First-principles data

| compound | symmetry | functional | result |
|---|---|---|---|
| RbThZrP3 | P21/m | the study of doping limits (r2SCAN, against HSE06's band edges) | VBM-referenced Fermi energy at the hole-doping limit 0.04 eV; n-type dopability limit below the conduction-band minimum (CBM) -0.78 eV |
| BaGeN2 | Cmce | the study of doping limits (r2SCAN+rVV10, against HSE06's band edges) | VBM-referenced Fermi energy at the hole-doping limit 0.89 eV |
| monoclinic GeO2 | P21/c | the study of doping limits (r2SCAN, against HSE06's band edges) | VBM-referenced Fermi energy at the hole-doping limit 1.03 eV; n-type dopability limit below the conduction-band minimum (CBM) -1.22 eV |
| GeSe₂ | P4₂/nmc | the study of doping limits (r2SCAN+rVV10, against HSE06's band edges) | VBM-referenced Fermi energy at the hole-doping limit -0.67 eV |
| Sb₂O₅ | C2/c | the study of doping limits (r2SCAN, against HSE06's band edges) | VBM-referenced Fermi energy at the hole-doping limit 1.28 eV; n-type dopability limit below the conduction-band minimum (CBM) -2.20 eV |
| Mg2TeSe | P-6m2 | the study of doping limits (r2SCAN+rVV10, against HSE06's band edges) | VBM-referenced Fermi energy at the hole-doping limit -0.40 eV; n-type dopability limit below the conduction-band minimum (CBM) -0.04 eV |
| MgBeSe₂ | I4̄2d | the study of doping limits (r2SCAN+rVV10, against HSE06's band edges) | VBM-referenced Fermi energy at the hole-doping limit -0.12 eV; n-type dopability limit below the conduction-band minimum (CBM) 0.39 eV |
| YAuO₂ | R3̄m | the study of doping limits (r2SCAN, against HSE06's band edges) | VBM-referenced Fermi energy at the hole-doping limit -0.52 eV; n-type dopability limit below the conduction-band minimum (CBM) 1.65 eV |
| SnGe₂Si | I4̄2d | the study of doping limits (r2SCAN+rVV10, against HSE06's band edges) | VBM-referenced Fermi energy at the hole-doping limit -1.36 eV; n-type dopability limit below the conduction-band minimum (CBM) -0.29 eV |
| KBaPtInTe4 | I4/mcm | the study of doping limits (r2SCAN, against HSE06's band edges) | VBM-referenced Fermi energy at the hole-doping limit 0.56 eV; n-type dopability limit below the conduction-band minimum (CBM) 0.84 eV |
| InAl₃N₄ | Pmn2₁ | the study of doping limits (r2SCAN, against HSE06's band edges) | VBM-referenced Fermi energy at the hole-doping limit 0.20 eV; n-type dopability limit below the conduction-band minimum (CBM) -0.51 eV; larger of the n-type and p-type doping limits 0.20 eV |
| InGaTeO₆ | P321 | the study of doping limits (r2SCAN, against HSE06's band edges) | VBM-referenced Fermi energy at the hole-doping limit 1.75 eV; n-type dopability limit below the conduction-band minimum (CBM) -1.17 eV |